Relaxed structures from a DFT study of S on C's site at the quadruple Shockley stacking fault (4,4) on (0001) in SiC (P63mc); 4H polytype

They can include metastable forms, forms that only their symmetry keeps from distorting, and reference structures, such as a clean host or a free molecule. Many lattices were held, and may come from another functional. Learned potentials proposed many of the starting structures, and made any amorphous part.

A periodic cell with the fault and a point defect at one site (143 C, 1 S and 144 Si atoms), relaxed in r2SCAN:
288
Lattice="9.2277 -5.3276 0 0 10.6552 0 0 0 30.1986" pbc="T T T"
Si 7.689 -2.665 0.007
Si 3.075 -0.001 0.007
Si 6.151 -0.001 0.007
Si 1.537 2.663 0.007
Si 4.613 2.663 0.008
Si 7.689 2.663 0.007
Si -0.001 5.327 0.008
Si 3.075 5.327 0.007
Si 6.151 5.327 0.007
Si 1.537 7.991 0.007
Si 4.613 7.991 0.007
Si -0.001 10.654 0.007
C 7.689 -2.664 1.9
C 3.075 -0.001 1.9
C 6.151 -0.001 1.9
C 9.227 -0.001 1.9
C 1.537 2.663 1.9
C 4.613 2.663 1.9
C 7.689 2.663 1.9
C 3.075 5.327 1.9
C 6.151 5.327 1.9
C 9.227 5.327 1.9
C 1.537 7.991 1.9
C 4.613 7.991 1.9
Si 9.227 -3.552 2.521
Si 4.613 -0.889 2.521
Si 7.689 -0.889 2.521
Si 3.075 1.775 2.521
Si 6.151 1.775 2.521
Si 1.537 4.439 2.521
Si 4.613 4.439 2.521
Si 7.689 4.439 2.521
Si -0.001 7.103 2.521
Si 3.075 7.103 2.521
Si 6.151 7.103 2.521
Si 1.537 9.767 2.521
C 9.227 -3.553 4.408
C 4.613 -0.889 4.408
C 7.689 -0.889 4.408
C 3.075 1.775 4.407
C 6.151 1.775 4.408
C 1.537 4.439 4.408
C 4.613 4.439 4.408
C 7.689 4.439 4.408
C -0.001 7.103 4.408
C 3.075 7.103 4.408
C 6.151 7.103 4.408
C 1.537 9.767 4.407
Si 3.075 -1.776 5.035
Si 6.151 -1.777 5.036
Si 1.537 0.887 5.035
Si 4.613 0.887 5.036
Si 7.689 0.887 5.036
Si -0.001 3.551 5.035
Si 3.075 3.551 5.036
Si 6.151 3.551 5.036
Si 9.227 3.551 5.036
Si 1.537 6.215 5.036
Si 4.613 6.215 5.036
Si 7.689 6.215 5.036
C 3.075 -1.776 6.928
C 6.152 -1.777 6.929
C 1.537 0.887 6.928
C 4.614 0.887 6.928
C 7.69 0.887 6.929
C 0 3.551 6.928
C 3.075 3.551 6.928
C 6.151 3.55 6.928
C 9.226 3.551 6.929
C 1.537 6.215 6.929
C 4.613 6.215 6.929
C 7.689 6.214 6.929
Si 9.227 -3.553 7.549
Si 4.614 -0.889 7.549
Si 7.69 -0.89 7.55
Si 3.075 1.775 7.548
Si 6.152 1.774 7.549
Si 1.537 4.44 7.549
Si 4.613 4.439 7.549
Si 7.688 4.438 7.55
Si 3.075 7.104 7.55
Si 1.537 9.766 7.549
Si -0.001 7.103 7.551
Si 6.152 7.102 7.551
C 9.227 -3.554 9.436
C 4.615 -0.889 9.437
C 7.692 -0.89 9.437
C 3.075 1.775 9.435
C 6.152 1.774 9.437
C 1.538 4.44 9.437
C 4.613 4.44 9.437
C 7.687 4.437 9.437
C -0.001 7.103 9.439
C 3.076 7.105 9.437
C 6.152 7.102 9.439
C 1.536 9.766 9.437
Si 4.615 -2.665 10.063
Si 7.69 -2.666 10.064
Si 3.076 -0.003 10.056
Si 6.155 -0.003 10.058
Si 1.536 2.664 10.056
Si 4.614 2.663 10.055
Si 7.689 2.663 10.064
Si 0 5.328 10.063
Si 3.075 5.331 10.058
Si 6.151 5.327 10.064
Si 9.224 5.325 10.057
Si 1.537 7.991 10.064
C 3.076 -0.003 11.945
C 6.161 -0.006 11.946
C 1.537 2.664 11.945
C 4.613 2.662 11.944
C 3.076 5.337 11.946
C 9.219 5.322 11.943
C 4.617 -2.664 11.951
C 7.692 -2.666 11.953
C 7.688 2.662 11.953
C 0.002 5.329 11.951
C 6.15 5.326 11.953
C 1.537 7.993 11.953
Si 1.524 0.879 12.548
Si 4.626 0.878 12.547
Si 3.075 3.566 12.547
Si 6.156 -1.781 12.581
Si 7.694 0.888 12.581
Si 9.225 3.549 12.581
Si -0.001 3.554 12.574
Si 6.151 3.55 12.574
Si 1.536 6.22 12.581
Si 4.616 6.218 12.581
Si 7.687 6.214 12.581
Si 3.079 8.876 12.574
C 1.524 0.879 14.439
C 4.631 0.877 14.443
C 3.076 3.57 14.443
C 3.081 -1.777 14.461
C 6.157 -1.779 14.47
C 7.693 0.887 14.469
C 6.147 3.548 14.463
C 0.002 3.555 14.461
C 9.226 3.552 14.465
C 1.539 6.22 14.47
C 4.615 6.217 14.469
C 7.69 6.212 14.465
Si 3.077 1.775 14.867
Si 6.157 -3.556 15.116
Si 9.22 -3.545 15.1
Si 4.619 -0.902 15.098
Si 7.694 -0.889 15.108
Si 6.163 1.777 15.099
Si 1.53 4.449 15.098
Si 4.622 4.447 15.099
Si 7.685 4.436 15.105
Si 0 7.108 15.116
Si 3.078 7.106 15.108
Si 1.541 9.755 15.1
C 9.186 -3.515 16.969
C 4.635 -0.917 16.997
C 7.698 -0.889 17
S 3.025 1.745 17.029
C 6.184 1.773 16.997
C 9.225 1.787 17.004
C 7.657 4.419 16.978
C 1.525 4.471 16.997
C 4.629 4.467 16.998
C 3.081 7.109 17
C 6.161 7.093 17.004
C 1.55 9.71 16.969
Si 6.183 -1.806 17.638
Si 9.226 -1.777 17.638
Si 7.725 0.882 17.638
Si 6.154 3.551 17.64
Si 4.627 6.247 17.639
Si 1.528 6.255 17.638
Si 3.075 8.877 17.638
Si 4.829 0.763 17.721
Si 9.204 3.591 17.666
Si 3.076 3.799 17.721
Si 7.713 6.173 17.666
Si 1.037 0.597 17.852
C 3.073 -1.773 19.521
C 6.155 -1.776 19.52
C 4.635 0.879 19.546
C 7.692 0.878 19.52
C 0.002 3.546 19.521
C 9.221 3.515 19.544
C 3.08 3.572 19.546
C 6.154 3.552 19.522
C 1.54 6.217 19.52
C 4.608 6.221 19.521
C 7.656 6.226 19.544
C 1.555 0.896 19.594
Si 9.203 5.312 20.11
Si 4.619 -2.662 20.153
Si 7.681 -2.672 20.161
Si 3.078 -0.002 20.167
Si 6.176 -0.016 20.17
Si 7.695 2.649 20.163
Si 1.538 2.664 20.167
Si 4.623 2.668 20.158
Si 0.005 5.329 20.153
Si 6.143 5.338 20.163
Si 3.075 5.354 20.17
Si 1.528 7.986 20.161
C 4.615 -2.665 22.036
C 7.692 -2.663 22.041
C 3.079 -0.006 22.044
C 6.156 -0.005 22.047
C 1.535 2.668 22.044
C 4.611 2.661 22.036
C 7.682 2.66 22.043
C 0.001 5.328 22.036
C 3.074 5.333 22.047
C 6.145 5.321 22.043
C 9.216 5.32 22.033
C 1.541 7.991 22.041
Si 9.225 -3.56 22.66
Si 4.612 -0.893 22.669
Si 7.697 -0.893 22.67
Si 3.071 1.772 22.658
Si 6.151 1.776 22.668
Si 9.226 1.778 22.658
Si 1.534 4.439 22.668
Si 4.614 4.437 22.668
Si 7.686 4.437 22.665
Si 3.076 7.111 22.67
Si 6.154 7.1 22.658
Si 1.53 9.768 22.66
C 9.227 -3.554 24.549
C 3.074 1.774 24.547
C 9.227 1.775 24.547
C 6.151 7.102 24.547
C 1.536 9.766 24.549
C 4.615 -0.89 24.552
C 7.69 -0.889 24.552
C 6.149 1.773 24.552
C 1.537 4.44 24.552
C 4.611 4.437 24.551
C 7.686 4.436 24.552
C 3.076 7.103 24.552
Si 3.074 -1.776 25.177
Si 6.152 -1.778 25.179
Si 1.535 0.886 25.176
Si 4.612 0.886 25.179
Si 7.689 0.887 25.178
Si 0 3.548 25.177
Si 3.074 3.55 25.179
Si 6.15 3.55 25.178
Si 9.226 3.552 25.177
Si 1.537 6.216 25.179
Si 4.613 6.214 25.178
Si 7.69 6.212 25.177
C 6.151 -1.778 27.071
C 1.537 0.887 27.07
C 4.612 0.887 27.071
C 7.689 0.887 27.07
C 6.15 3.55 27.071
C -0.001 3.551 27.07
C 3.074 3.55 27.071
C 9.227 3.55 27.07
C 1.537 6.215 27.071
C 4.613 6.214 27.07
C 7.689 6.214 27.07
C 3.075 8.879 27.07
Si 4.613 -0.889 27.691
Si 7.689 -0.889 27.691
Si -0.001 1.774 27.691
Si 3.074 1.774 27.692
Si 6.15 1.775 27.691
Si 9.227 1.775 27.692
Si 1.537 4.439 27.691
Si 4.613 4.438 27.691
Si 7.689 4.438 27.691
Si 3.075 7.103 27.691
Si 6.151 7.102 27.692
Si 1.537 9.766 27.691
C 4.613 -0.889 29.578
C 7.689 -0.889 29.578
C -0.001 1.775 29.578
C 3.075 1.775 29.578
C 6.151 1.775 29.578
C 1.537 4.439 29.578
C 4.613 4.439 29.578
C 7.689 4.439 29.578
C -0.001 7.103 29.578
C 3.075 7.103 29.578
C 6.151 7.103 29.578
C 1.537 9.766 29.578

A periodic cell with the fault and a point defect at one site (143 C, 1 S and 144 Si atoms), relaxed in r2SCAN:
288
Lattice="9.2277 -5.3276 0 0 10.6552 0 0 0 30.1986" pbc="T T T"
Si 4.615 -2.663 0.01
Si 7.691 -2.663 0.011
Si 0.001 0.001 0.01
Si 3.077 0 0.01
Si 6.154 0.001 0.01
Si 1.54 2.664 0.011
Si 4.615 2.664 0.01
Si 7.691 2.664 0.01
Si 0.002 5.328 0.011
Si 3.077 5.329 0.01
Si 6.153 5.329 0.01
Si 1.539 7.992 0.01
C 4.616 -2.664 1.9
C 7.691 -2.664 1.9
C 0.002 -0.001 1.9
C 3.078 -0.001 1.9
C 6.154 -0.001 1.9
C 1.539 2.663 1.901
C 4.616 2.663 1.9
C 7.691 2.663 1.9
C 0.002 5.327 1.9
C 3.078 5.327 1.9
C 6.153 5.327 1.9
C 1.54 7.991 1.9
Si 6.153 -3.553 2.524
Si 1.54 -0.889 2.525
Si 4.616 -0.889 2.525
Si 7.692 -0.889 2.525
Si 0.002 1.775 2.525
Si 3.078 1.775 2.524
Si 6.154 1.775 2.525
Si 1.54 4.439 2.525
Si 4.616 4.439 2.525
Si 7.691 4.439 2.525
Si 0.002 7.103 2.524
Si 3.078 7.103 2.524
C 6.153 -3.554 4.407
C 1.539 -0.89 4.409
C 4.616 -0.89 4.408
C 7.691 -0.889 4.409
C 0.001 1.774 4.409
C 3.077 1.774 4.407
C 6.154 1.774 4.409
C 1.54 4.439 4.408
C 4.615 4.438 4.409
C 7.691 4.438 4.408
C 0.002 7.102 4.407
C 3.077 7.102 4.408
Si 3.078 -1.777 5.04
Si 6.154 -1.778 5.04
Si 1.54 0.887 5.039
Si 4.615 0.886 5.039
Si 7.692 0.887 5.04
Si 3.077 3.55 5.039
Si 0.002 3.55 5.04
Si 6.153 3.55 5.04
Si 1.539 6.215 5.04
Si 4.616 6.215 5.04
Si 7.691 6.214 5.04
Si 0.001 8.877 5.04
C 3.078 -1.776 6.93
C 6.154 -1.778 6.93
C 1.54 0.887 6.93
C 4.615 0.887 6.928
C 7.692 0.887 6.931
C 0.002 3.55 6.93
C 3.077 3.55 6.929
C 6.153 3.55 6.93
C 1.539 6.216 6.93
C 4.616 6.216 6.931
C 7.69 6.214 6.93
C 0.001 8.877 6.93
Si 6.154 -3.553 7.556
Si 4.617 -0.888 7.553
Si 7.691 -0.89 7.554
Si 0 1.773 7.553
Si 3.078 1.775 7.553
Si 6.153 1.773 7.553
Si 1.541 4.44 7.553
Si 4.613 4.439 7.553
Si 7.691 4.438 7.555
Si 0.002 7.103 7.556
Si 3.077 7.103 7.554
Si 1.537 9.766 7.553
C 6.153 -3.552 9.444
C 4.617 -0.888 9.438
C 7.693 -0.89 9.438
C -0.001 1.774 9.438
C 3.077 1.776 9.44
C 6.153 1.774 9.437
C 1.54 4.442 9.439
C 4.613 4.441 9.437
C 7.688 4.438 9.44
C 0.001 7.103 9.444
C 3.076 7.107 9.438
C 1.536 9.767 9.438
Si 4.611 -2.663 10.067
Si 7.694 -2.663 10.066
Si 3.075 -0.006 10.058
Si 6.158 -0.002 10.055
Si 1.533 2.665 10.058
Si 4.62 2.667 10.056
Si 7.686 2.662 10.067
Si 0 5.324 10.066
Si 3.078 5.334 10.055
Si 6.149 5.324 10.067
Si 9.225 5.326 10.056
Si 1.541 7.994 10.065
C 3.076 -0.005 11.946
C 6.161 -0.003 11.946
C 1.534 2.667 11.946
C 4.618 2.666 11.947
C 3.077 5.339 11.946
C 9.218 5.322 11.948
C 4.615 -2.661 11.957
C 7.69 -2.665 11.958
C 7.689 2.662 11.957
C 0.003 5.327 11.956
C 6.15 5.328 11.957
C 1.536 7.993 11.957
Si 1.531 0.884 12.538
Si 4.62 0.881 12.542
Si 3.073 3.561 12.542
Si 3.077 -1.776 12.566
Si 6.151 -1.781 12.577
Si 7.698 0.89 12.573
Si 9.222 3.545 12.577
Si 0.001 3.553 12.566
Si 6.154 3.554 12.566
Si 1.532 6.219 12.577
Si 4.619 6.222 12.573
Si 7.681 6.215 12.577
C 1.508 0.872 14.443
C 4.64 0.873 14.444
C 3.074 3.584 14.444
C 3.073 -1.773 14.473
C 6.153 -1.775 14.471
C 7.689 0.885 14.47
C -0.001 3.55 14.473
C 6.146 3.55 14.472
C 9.222 3.551 14.471
C 1.538 6.219 14.471
C 4.61 6.219 14.47
C 7.685 6.213 14.471
Si 3.075 1.777 14.755
Si 6.15 -3.551 15.089
Si 9.211 -3.555 15.092
Si 4.619 -0.897 15.088
Si 7.686 -0.889 15.101
Si 6.16 1.773 15.092
Si 9.226 1.776 15.089
Si 7.688 4.44 15.098
Si 1.532 4.452 15.088
Si 4.614 4.45 15.091
Si 3.072 7.103 15.101
Si 1.526 9.756 15.092
C 9.191 -3.548 16.999
C 4.622 -0.919 16.998
C 7.693 -0.893 17
S 3.066 1.772 16.989
C 6.18 1.779 16.998
C 9.222 1.774 16.994
C 7.677 4.434 17
C 1.513 4.464 16.998
C 4.629 4.466 16.998
C 3.071 7.112 17
C 6.146 7.102 16.994
C 1.52 9.735 16.999
Si 6.173 -1.797 17.638
Si 9.216 -1.774 17.644
Si 7.714 0.875 17.638
Si 9.199 3.53 17.638
Si 6.152 3.554 17.644
Si 1.529 6.247 17.638
Si 4.613 6.246 17.638
Si 7.656 6.204 17.638
Si 3.07 8.872 17.645
Si 1.283 0.742 17.739
Si 4.855 0.747 17.735
Si 3.072 3.833 17.735
C 6.152 -1.779 19.521
C 9.223 -1.776 19.524
C 7.69 0.885 19.522
C 9.217 3.548 19.521
C 6.147 3.552 19.523
C 1.533 6.222 19.521
C 4.609 6.222 19.522
C 7.679 6.213 19.521
C 3.071 8.88 19.524
C 1.519 0.88 19.555
C 4.622 0.88 19.551
C 3.07 3.567 19.551
Si 4.618 -2.662 20.161
Si 7.681 -2.671 20.158
Si 3.074 -0.007 20.168
Si 6.171 -0.015 20.172
Si 1.528 2.67 20.167
Si 4.615 2.668 20.163
Si 7.69 2.658 20.161
Si 0.002 5.335 20.161
Si 6.145 5.335 20.161
Si 9.196 5.312 20.173
Si 3.07 5.356 20.172
Si 1.524 7.992 20.158
C 4.612 -2.661 22.038
C 7.69 -2.664 22.038
C 3.074 0 22.039
C 6.156 -0.002 22.047
C 1.535 2.665 22.039
C 4.613 2.666 22.037
C 7.686 2.664 22.038
C 0 5.328 22.038
C 3.074 5.335 22.047
C 6.148 5.328 22.038
C 9.22 5.325 22.048
C 1.536 7.994 22.037
Si 6.149 -3.551 22.66
Si 9.225 -3.548 22.671
Si 1.538 -0.889 22.671
Si 4.61 -0.89 22.669
Si 7.697 -0.891 22.672
Si 3.074 1.777 22.659
Si 6.153 1.78 22.671
Si 9.225 1.777 22.66
Si 1.533 4.441 22.669
Si 4.616 4.442 22.671
Si 7.679 4.436 22.671
Si 3.075 7.114 22.673
C 6.152 -3.55 24.546
C 4.615 -0.885 24.55
C 3.076 1.778 24.545
C 6.151 1.777 24.55
C 1.539 4.442 24.55
C 0 7.106 24.546
C 1.538 -0.885 24.55
C 7.691 -0.887 24.551
C 0 1.777 24.55
C 4.613 4.441 24.55
C 7.689 4.441 24.552
C 3.076 7.107 24.552
Si 7.69 -4.438 25.181
Si 3.076 -1.773 25.18
Si 6.153 -1.773 25.181
Si 1.538 0.89 25.18
Si 4.614 0.89 25.18
Si 7.69 0.889 25.18
Si 0.001 3.553 25.18
Si 3.076 3.554 25.181
Si 6.151 3.553 25.18
Si 1.539 6.218 25.181
Si 4.614 6.217 25.18
Si 0 8.882 25.181
C 7.691 -4.438 27.07
C 3.078 -1.774 27.07
C 6.153 -1.774 27.07
C 1.54 0.89 27.07
C 4.615 0.89 27.069
C 7.691 0.89 27.069
C 0.002 3.554 27.07
C 3.077 3.553 27.07
C 6.153 3.553 27.07
C 1.539 6.217 27.07
C 4.616 6.217 27.07
C 0.002 8.881 27.07
Si 6.153 -3.55 27.694
Si 1.54 -0.886 27.694
Si 4.615 -0.886 27.694
Si 7.691 -0.886 27.694
Si 0.002 1.778 27.694
Si 3.077 1.778 27.695
Si 6.153 1.777 27.694
Si 1.539 4.441 27.694
Si 4.615 4.441 27.694
Si 7.691 4.441 27.694
Si 0.001 7.105 27.694
Si 3.077 7.105 27.694
C 6.153 -3.551 29.578
C 1.539 -0.887 29.578
C 4.616 -0.887 29.578
C 7.692 -0.887 29.578
C 0.002 1.777 29.578
C 3.077 1.776 29.578
C 6.153 1.776 29.578
C 1.54 4.44 29.578
C 4.615 4.44 29.578
C 7.691 4.44 29.577
C 0.001 7.104 29.578
C 3.077 7.104 29.577

A periodic cell with the fault and a point defect at one site (143 C, 1 S and 144 Si atoms), relaxed in r2SCAN:
288
Lattice="9.2277 -5.3276 0 0 10.6552 0 0 0 30.1986" pbc="T T T"
Si 4.617 -2.664 0.007
Si 7.692 -2.664 0.007
Si 0.003 0 0.007
Si 3.079 0 0.007
Si 6.154 0 0.007
Si 1.541 2.664 0.007
Si 4.617 2.664 0.007
Si 7.693 2.664 0.007
Si 0.003 5.327 0.007
Si 3.079 5.327 0.007
Si 6.155 5.327 0.007
Si 1.541 7.991 0.007
C 4.617 -2.664 1.897
C 7.693 -2.664 1.898
C 0.003 0 1.898
C 3.079 0 1.898
C 6.155 0 1.897
C 1.541 2.664 1.898
C 4.617 2.664 1.898
C 7.693 2.664 1.897
C 0.003 5.328 1.897
C 3.079 5.328 1.897
C 6.155 5.328 1.897
C 1.541 7.991 1.898
Si 6.155 -3.552 2.521
Si 1.541 -0.888 2.521
Si 4.618 -0.888 2.52
Si 7.693 -0.888 2.521
Si 0.003 1.776 2.521
Si 3.079 1.776 2.521
Si 6.155 1.776 2.521
Si 1.541 4.44 2.52
Si 4.617 4.44 2.521
Si 7.693 4.44 2.52
Si 0.003 7.104 2.521
Si 3.079 7.103 2.521
C 6.155 -3.552 4.406
C 1.541 -0.888 4.405
C 4.618 -0.888 4.405
C 7.694 -0.887 4.405
C 0.003 1.776 4.405
C 3.08 1.776 4.406
C 6.156 1.776 4.405
C 1.541 4.441 4.405
C 4.617 4.44 4.405
C 7.692 4.44 4.405
C 0.003 7.104 4.405
C 3.08 7.104 4.405
Si 7.693 -4.44 5.035
Si 3.08 -1.776 5.035
Si 6.157 -1.776 5.035
Si 1.542 0.888 5.035
Si 4.619 0.888 5.035
Si 7.693 0.888 5.037
Si 0.004 3.553 5.035
Si 3.08 3.553 5.035
Si 6.154 3.551 5.035
Si 1.542 6.217 5.036
Si 4.617 6.216 5.037
Si 0.003 8.88 5.035
C 7.693 -4.441 6.926
C 3.082 -1.776 6.925
C 6.159 -1.777 6.926
C 1.542 0.888 6.927
C 4.619 0.887 6.926
C 7.694 0.889 6.929
C 0.005 3.554 6.925
C 3.08 3.555 6.926
C 6.153 3.551 6.925
C 1.543 6.22 6.926
C 4.618 6.216 6.929
C 0.002 8.88 6.926
Si 1.543 -0.891 7.545
Si 4.622 -0.89 7.545
Si 0.002 1.779 7.545
Si 3.082 1.778 7.545
Si 1.542 4.445 7.545
Si 7.689 4.437 7.545
Si 6.157 -3.552 7.553
Si 7.696 -0.888 7.553
Si 6.156 1.777 7.553
Si 4.618 4.44 7.553
Si 0.004 7.105 7.553
Si 3.081 7.106 7.553
C 6.156 -3.552 9.44
C 4.628 -0.893 9.43
C 7.696 -0.888 9.44
C 0 1.779 9.433
C 3.084 1.779 9.432
C 6.155 1.776 9.44
C 4.617 4.44 9.44
C 7.684 4.434 9.431
C 1.542 4.452 9.43
C 0.004 7.105 9.44
C 3.081 7.106 9.44
C 1.542 9.764 9.433
Si 3.094 -0.006 10.027
Si 1.543 2.68 10.027
Si 9.218 5.32 10.029
Si 4.62 -2.667 10.064
Si 7.689 -2.662 10.062
Si 6.16 0.001 10.065
Si 4.619 2.665 10.061
Si 7.693 2.66 10.064
Si 0.002 5.332 10.064
Si 3.082 5.331 10.065
Si 6.152 5.33 10.064
Si 1.54 7.988 10.062
C 3.103 -0.013 11.929
C 1.541 2.691 11.929
C 9.207 5.314 11.929
C 4.617 -2.665 11.956
C 7.689 -2.663 11.958
C 6.156 0 11.955
C 4.62 2.666 11.957
C 7.692 2.662 11.956
C 0.002 5.328 11.956
C 3.08 5.329 11.955
C 6.153 5.328 11.956
C 1.541 7.988 11.958
Si 1.54 0.887 12.255
Si 6.147 -1.771 12.58
Si 9.219 -1.768 12.574
Si 4.631 0.892 12.569
Si 7.69 0.886 12.572
Si 3.089 3.562 12.569
Si 6.161 3.555 12.585
Si 1.542 6.206 12.58
Si 4.614 6.214 12.572
Si 7.681 6.219 12.57
Si 0 8.867 12.569
Si 3.08 8.866 12.574
C 6.146 -1.774 14.477
C 9.213 -1.749 14.475
S 1.539 0.886 14.457
C 4.648 0.883 14.471
C 7.69 0.886 14.469
C 9.208 3.522 14.472
C 3.091 3.58 14.471
C 6.157 3.553 14.479
C 1.538 6.206 14.477
C 4.614 6.214 14.469
C 7.656 6.211 14.472
C 3.093 8.851 14.475
Si 4.617 -0.894 15.117
Si 7.665 -0.87 15.113
Si 9.22 1.742 15.114
Si 6.181 1.782 15.113
Si 1.537 4.442 15.117
Si 7.683 4.434 15.117
Si 4.636 4.458 15.113
Si 3.081 7.07 15.113
Si 6.121 7.11 15.115
Si 8.984 -3.416 15.205
Si 3.32 1.915 15.205
Si 1.535 9.486 15.205
C 9.203 -3.548 17.033
C 4.607 -0.893 17.01
C 7.68 -0.89 17.008
C 3.088 1.78 17.031
C 6.15 1.77 17.008
C 9.22 1.766 17.008
C 1.532 4.432 17.01
C 4.609 4.437 17.008
C 7.686 4.435 17.01
C 3.071 7.093 17.008
C 6.141 7.098 17.008
C 1.531 9.74 17.033
Si 6.146 -1.782 17.643
Si 1.535 0.884 17.638
Si 7.686 0.883 17.648
Si 6.147 3.547 17.643
Si 1.532 6.21 17.643
Si 4.609 6.211 17.647
Si 9.22 -1.76 17.66
Si 4.627 0.874 17.66
Si 9.205 3.532 17.66
Si 3.072 3.566 17.66
Si 7.663 6.202 17.66
Si 3.089 8.861 17.66
C 6.15 -1.779 19.525
C 9.225 -1.776 19.53
C 1.536 0.884 19.514
C 4.615 0.883 19.532
C 7.688 0.884 19.527
C 6.149 3.548 19.523
C 9.223 3.546 19.532
C 3.075 3.552 19.532
C 1.536 6.212 19.525
C 4.612 6.212 19.527
C 7.684 6.211 19.532
C 3.076 8.873 19.53
Si 7.688 -2.665 20.16
Si 3.074 -0.006 20.154
Si 6.155 -0.004 20.162
Si 9.224 -0.001 20.158
Si 1.534 2.661 20.154
Si 4.616 2.663 20.16
Si 7.682 2.658 20.158
Si 3.076 5.329 20.162
Si 6.145 5.321 20.158
Si 9.226 5.324 20.158
Si 1.538 7.987 20.16
Si 4.613 7.985 20.158
C 7.689 -2.666 22.039
C 3.075 -0.001 22.035
C 6.152 -0.003 22.04
C 1.538 2.661 22.036
C 4.614 2.662 22.038
C 7.689 2.661 22.039
C 0 5.326 22.039
C 3.075 5.326 22.04
C 6.151 5.325 22.039
C 1.538 7.989 22.038
C 4.615 7.989 22.039
C 0.001 10.654 22.036
Si 6.154 -3.553 22.667
Si 9.227 -3.554 22.662
Si 4.616 -0.889 22.666
Si 7.689 -0.891 22.664
Si 3.078 1.775 22.665
Si 6.151 1.773 22.664
Si 1.54 4.439 22.666
Si 4.612 4.437 22.664
Si 7.692 4.439 22.666
Si 0.001 7.103 22.667
Si 3.075 7.101 22.664
Si 1.537 9.765 22.662
C 6.153 -3.553 24.549
C 1.54 -0.888 24.546
C 4.615 -0.889 24.548
C 7.692 -0.889 24.548
C 0.002 1.775 24.546
C 3.077 1.775 24.547
C 6.154 1.775 24.548
C 1.539 4.438 24.548
C 4.616 4.439 24.548
C 7.692 4.439 24.548
C 0.001 7.103 24.548
C 3.078 7.103 24.548
Si 7.692 -4.44 25.176
Si 3.078 -1.776 25.178
Si 6.153 -1.777 25.176
Si 1.54 0.887 25.178
Si 4.615 0.887 25.176
Si 7.692 0.888 25.178
Si 0.003 3.551 25.178
Si 3.077 3.551 25.176
Si 6.154 3.551 25.178
Si 1.54 6.215 25.176
Si 4.616 6.215 25.178
Si 0.002 8.879 25.176
C 7.693 -4.439 27.067
C 3.078 -1.776 27.068
C 6.154 -1.776 27.067
C 1.541 0.888 27.068
C 4.616 0.888 27.067
C 7.692 0.888 27.068
C 0.003 3.552 27.068
C 3.079 3.552 27.067
C 6.155 3.552 27.068
C 1.541 6.216 27.067
C 4.616 6.216 27.068
C 0.003 8.88 27.067
Si 6.155 -3.552 27.691
Si 1.541 -0.888 27.691
Si 4.616 -0.888 27.691
Si 7.692 -0.888 27.691
Si 0.003 1.776 27.691
Si 3.079 1.776 27.691
Si 6.154 1.776 27.691
Si 1.541 4.44 27.691
Si 4.617 4.44 27.691
Si 7.693 4.44 27.69
Si 0.003 7.104 27.691
Si 3.079 7.103 27.691
C 6.154 -3.552 29.575
C 1.541 -0.888 29.576
C 4.616 -0.888 29.575
C 7.692 -0.888 29.575
C 0.003 1.776 29.576
C 3.079 1.776 29.575
C 6.154 1.776 29.575
C 1.541 4.439 29.575
C 4.616 4.439 29.575
C 7.693 4.439 29.575
C 0.003 7.103 29.575
C 3.078 7.103 29.575
